Simulation summary

high-temperature monoclinic bismuth orthophosphate / r2SCAN meta-GGA / shear elastic modulus: 36.6 GPa / Young's modulus of elasticity: 92 GPa
Gd2InGe2 (P4/mbm) / r2SCAN meta-GGA / largest atomic magnetic moment: 7.12 μ_B / net magnetization: 0.00 T / abs(P(E_F)): 0.0 % / energy gain of the FM state over the most stable alternative spin configuration: -22 meV per magnetic atom
HfScBiBaO6 (F-43m, No. 216) / r2SCAN meta-GGA / D_calc: 7.91 g/cm3 / ΔE vs. competing phases: 211 meV per atom / energy of cohesion: 6.08 eV/atom
ZrTe2O6 (P2_1/c, No. 14) / GGA-PBE / volume per atom: 19.4 Å³ per atom